DFT results

With ωB97M-V/C-PCM//B3LYP-D4, we obtain for the aqueous cleavage of the Si-O bond of Si(OPO(OH)2)(OSiH3)2-OSiH3 (a cluster model of SiO2) by HF2⁻ (3 further explicit waters, etchant at 1 mol/L, associative path) (remark: this method missed its lab check) a Gibbs energy of the product complex relative to the separated reactants (25 °C) of -15.7 kJ/mol. With LDA, we obtain for Mg-Nb co-doped wurtzite GaN with 8.33% Mg and 4.17% Nb on the cation sites (zero external stress, random alloy modelled by one Ga42Mg4Nb2N48 SQS, no domain walls) (remark: not checked against measurements) a piezoelectric constant e33 of 0.98 C/m², a piezoelectric constant e31 of -0.46 C/m², a piezoelectric constant e15 of -0.31 C/m² and a piezoelectric constant e31,f of a clamped film of -0.75 C/m². Calculations on the gas-phase reaction Mg(NMe2)2 + NH3 → Mg(NH2)(NMe2) + HNMe2 with transition-state theory on CCSD(T)//PBE0-D3(BJ) (remark: not checked against measurements; the saddle lies below the separated products; the reactants first form a complex; the barrier from the reactants' complex may be much higher; at the collision or kT/h limit) yield a log10 of the rate per molecule in s⁻¹ under 100 Pa of the co-reactant (400 °C) of 6.9. Calculations on H3PO4 attack with Si–N bond breaking at the Si(OH)2-NH site of a Si(OH)2NH(SiH2NH)3 ring cluster representing silicon nitride in aqueous medium (associative attack at 1 molar etchant, with 3 more water molecules included explicitly) with r²SCAN-D4/SMD//B3LYP-D4 (remark: this method missed its lab check; the change with temperature is unreliable; ωB97M-V's Si-N barriers are far below those from measured etch rates) yield a log10 of the Eyring rate per bond in s⁻¹ (80 °C, 1 mol/L of etchant) of 6.0 and a log10 of the Eyring rate per bond in s⁻¹ (160 °C, 1 mol/L of etchant) of 5.2. Calculations on K_Mo in 2H-molybdenum disulfide (#194) with DD-RSH-CAM (remark: not converged with the cell's size; a charge may not be stable; a lower state may be missing) yield a transition level above valence band (-2/-3) of 1.46 eV and a transition level below conduction band (-2/-3) of 0.00 eV. With PBEsol ΔSCF on HSE06 geometries, we obtain for an O atom (bonded to 2 Si at 1.64 Å with an angle of 130°; 3.6 Å from the defect's centre; 1.2 Å into the amorphous SiO2 from the interface) at a Si dangling bond (backed by three Si, a model of the Pb1 centre) (charge 0; spin moment 1 μB; 0.8 Å into the Si from the interface) in a stack of SiO2 on Si(001) (model 4) (remark: atoms' shifts narrowly missed their lab check; one small model of the interface; the mean of any spin-split line) a core-level O 1s binding-energy shift (relative to the same atom without the defect) of -0.03 eV. Calculations on a Zn atom (bonded to 4 O; 3.31 Å from the defect) at interstitial H (charge -1; as H on metal; nearest metals Zn at 1.7 Å, Zn at 1.8 Å, Ga at 2.5 Å, Zn at 3.1 Å and Ga at 3.3 Å) in amorphous Ga-Zn oxide (Ga:Zn = 1:1) with r²SCAN (remark: such values missed their lab check; a learned potential made the glass; usually not the lowest form at this charge) yield a quadrupole coupling C_Q of ⁶⁷Zn of -25.4 MHz and a field-gradient asymmetry η of 0.52. Calculations on Ir_Si in sinoite (disilicon dinitride oxide) (chemical potentials referenced to the elemental phases) with rev-vdW-DF2 with HSE06 band edges (remark: not converged with the cell's size; not checked against measurements) yield a formation energy with Fermi level in mid gap of 8.30 eV and a most stable charge with Fermi level in mid gap of 0.00 e.